Computed values

## TaNiGa in F-43m
SevenNet-l3i5 (machine-learned potential) results
G_VRH: 20.17 GPa
VRH Young's modulus: 58.24 GPa
C11: 240.5 GPa
C12: 137.8 GPa
C44: 9.51 GPa
Poisson's ratio from the Hill-averaged bulk and shear moduli: 0.444

## monoclinic BiO2 in C2/c
PET-OMat-S (machine-learned potential) results
G_VRH: 33.74 GPa
VRH Young's modulus: 86.42 GPa
Poisson's ratio from the Hill-averaged bulk and shear moduli: 0.281
longitudinal wave speed c_L in a polycrystal: 3.516 km/s
speed of sound (shear waves, polycrystal): 1.941 km/s
Debye temperature from elastic constants: 261.7 K

## Sc4RhCu2Ga in R-3m
PET-OMat-S (machine-learned potential) results
G_VRH: 40.48 GPa
VRH Young's modulus: 106.2 GPa
C11: 153.9 GPa
C12: 72.94 GPa
C13: 56.06 GPa
C33: 172.0 GPa

## tetragonal B2PSb in I-42d
r2SCAN results
G_VRH: 126.6 GPa
VRH Young's modulus: 289.2 GPa
C11: 272.3 GPa
C12: 62.75 GPa
C13: 69.83 GPa